First-principles data

The Zn-vacancy pair (Zn$_\text{Al}$–V$_\text{Al}$) in α-Al$_2$O$_3$ was studied in PBE0 (remark: Zn_Al–v_Al(+2) can rearrange into a lower defect; Zn_Al–v_Al can rearrange into a lower defect; v_Al(+2) can rearrange into a lower defect; the host may rearrange around v_Al(+2); v_Al can rearrange into a lower defect), where its binding energy ((Zn$_\text{Al}$-V$_\text{Al}$) (q = +2) from Zn$_\text{Al}$ (q = 0) + V$_\text{Al}$ (q = +2), energy released on pairing) equals 0.11 eV.
A random substitutional alloy of Mn$_{0.75}$Fe$_{0.25}$Al$_6$ (Cmcm, #63) was studied in DFT (r2SCAN), where its mean atomic volume equals 15 Å³ per atom.
An isolated Se impurity in Si$_3$W$_5$ (I4/mcm, #140) was studied in DFT (r2SCAN) (remark: it replaces Si; with a chemical potential of -0.47 eV for the replaced atom), where its heat of solution ΔH$_{sol}$ from the pure element equals 2.68 eV.
Within DFT (r2SCAN), the (100) facet of MoSi$_2$ (Pnma, #62) (Si-terminated, with Si and 2 Mo beneath) is found to have a directionally averaged tensile surface stress of 1.4 N/m.
A random substitutional alloy of Ba$_4$NbTaO$_9$ (P6$_3$/m, #176) was studied in DFT (r2SCAN), where its average nearest-neighbor distance d(Nb–O) equals 2.03 Å and its average nearest-neighbor distance d(Ta–O) equals 2.02 Å.
Within r2SCAN+rVV10, O$_3$SbTl (P6$_3$22, #182) is found to have an E$_{exf}$ of 17.2 meV/Å², an exfoliation energy of 42 meV per atom and an ionisation energy of the monolayer of 5.97 eV.
Within r2SCAN with HSE06 band edges, a substitutional H impurity at the O site in GaInO$_4$Zn (R3m, #160) (Wyck. 3a, frac. coords. 0 0 0.36, most defect-favoring growth limit) (remark: further charges may be stable) is found to have a defect formation energy of the +1 charge state for E$_F$ at the valence band edge of -1.51 eV and a defect formation energy of the 0 charge state for E$_F$ at the valence band edge of 1.47 eV.
Within DFT (r2SCAN), the (100) facet of BaKO$_4$P (Pnma, #62) (Ba-terminated, with O beneath) is found to have an offset of occupied surface levels above the VB edge of 0.39 eV and a directionally averaged tensile surface stress of 0.0 N/m.